## PtAu$_8$Ag$_6$ (R-3), (10-11) facet, film 11.7 angstroms in thickness
EAM (force field) results
E$_{surf}$: 1.0 J m-2

## BaCa3Se4 (P4/mmm)
MACE-MPA-0 (machine-learned potential) results
volume per atom: 30 Å^3/atom

## KNaTeBr$_6$ (P312), neutral interstitial Li, 27-atom host supercell
DFT (PBEsol) results
total spin magnetic moment of the cell: 1 Bohr magnetons
maximum site-projected spin moment: 0.130 Bohr magnetons

## WMo$_2$S$_3$Te$_3$ (Cm), isolated sheet, thickness 1 layer
HISS results
computed minimum direct band gap: 1.938 eV
m$_h$* (harmonic average over directions): 2.420 mₑ

## SrMg6Al2 (P4/mmm)
DFT (r2SCAN) results
lattice parameter along the a axis: 4.653 angstrom
lattice parameter c: 10.12 angstrom

## Y$_5$AgS$_4$ (C2/m)
DFT (PBEsol) results
mean density of states in a window of roughly ±0.4 eV centred on E$_F$: 0.481 states/eV per atom

## YbZnSn, (11-20) slab, approx. thickness 9 Å, Pb instead of the outermost Sn
DFT (PBEsol) results
work function φ: 3.8 eV

## GdY$_3$Cu$_2$O$_8$ (Amm2)
DFT (PBEsol) results
net spin moment: 0.5 μ_B/atom

## In$_2$Ga$_4$Te$_5$Se, neutral Se antisite on the Te site (site 5 of 5) in a sheet, 36-atom host supercell
DFT (PBEsol) results
computed max. energy gap near E$_F$: 1.475 eV
computed HOMO-LUMO gap: 1.475 eV

## CaAu$_2$Si$_2$ (I4/mmm), (100) facet, film 12.9 angstroms in thickness
DFT (r2SCAN) results
work function φ: 4.3 eV

## Au$_4$Si, (110) slab, approx. thickness 8 Å, Ag instead of the outermost Au
HISS+SOC results
work function φ: 3.8 eV

## Mg4Pd6SnPb (C2/m)
DFT (r2SCAN) results
shear sound speed (polycrystalline): 1.992 km s⁻¹
elastic-constant Debye temperature T$_D$: 260.9 K

## Ge3C2 (Imm2)
HSE03 results
mean density of states in a window of roughly ±0.4 eV centred on E$_F$: 0.040 states/eV per atom

## Ir$_8$Pt (I4/mmm), (100) facet, film 16.3 angstroms in thickness
r²SCAN+rVV10 results
remark: doubtful: it includes the strain energy of another functional's geometry
E$_{surf}$: 3.6 J m-2

## MnReIr$_8$ (P4/m)
DFT (PBEsol) results
formation enthalpy: -0.1 eV per atom

## LiAg$_3$Cl$_4$ (I-42m), (100) facet, film 11.6 angstroms in thickness
WC results
remark: doubtful: it includes the strain energy of another functional's geometry
E$_{surf}$: 0.3 J m-2